Computed values

formula & case & theory & remark & dissociation energy at 0 K [eV] \\
\hline
the gas-phase dissociation ReO2Cl2⁺ → ReO2Cl⁺ + Cl & - & ωB97M-V//ωB97X-D3(BJ) & not checked against measurements & 4.04 \\
gas-phase dissociation Zn(iBu)⁻ → Zn + iBu⁻ & - & ωB97M-V//ωB97X-D3(BJ) & not checked against measurements & 1.23 \\
IrF(NH2)⁺ → Ir(NH2)⁺ + F (gas phase) & - & ωB97M-V//ωB97X-D3(BJ) & not checked against measurements & 3.69 \\
the gas-phase dissociation MoHF⁺ → MoF + H⁺ & - & ωB97M-V//ωB97X-D3(BJ) & not checked against measurements & 7.60 \\
gas-phase fragmentation [GaCl2(NC4H8)]⁺ → [GaCl2]⁺ + NC4H8 & ligand: pyrrolidino & ωB97M-V//ωB97X-D3(BJ) & not checked against measurements & 3.17 \\
gas-phase dissociation TiCpBr⁻ → TiCp + Br⁻ & - & ωB97M-V//ωB97X-D3(BJ) & not checked against measurements; a ground state's spin is unsure & 2.16 \\
SnBr3I⁺ → SnBr2I⁺ + Br (gas phase) & - & ωB97M-V//ωB97X-D3(BJ) & not checked against measurements & 1.16 \\
the gas-phase dissociation SnH3(tBu)⁻ → SnH2(tBu)⁻ + H & - & ωB97M-V//ωB97X-D3(BJ) & not checked against measurements; the ion is at best metastable & 0.93 \\
the gas-phase dissociation AlCl2(NC4H8)⁻ → AlCl2⁻ + NC4H8 & ligand: pyrrolidino & ωB97M-V//ωB97X-D3(BJ) & not checked against measurements & 2.18 \\
OH⁻ + ZnF fragmentation channel of gas-phase ZnF(OH)⁻ & - & ωB97M-V//ωB97X-D3(BJ) & not checked against measurements & 2.93 \\
gas-phase fragmentation [MoBr(CO)4]⁺ → [MoBr(CO)3]⁺ + CO & - & ωB97M-V//ωB97X-D3(BJ) & not checked against measurements; far from the other functionals; a ground state's spin is unsure & 1.19 \\
gas-phase reaction Co(NO)⁻ → Co + NO⁻ & - & ωB97M-V//ωB97X-D3(BJ) & not checked against measurements; the double hybrid and the other functionals disagree; spin-contaminated & 2.47 \\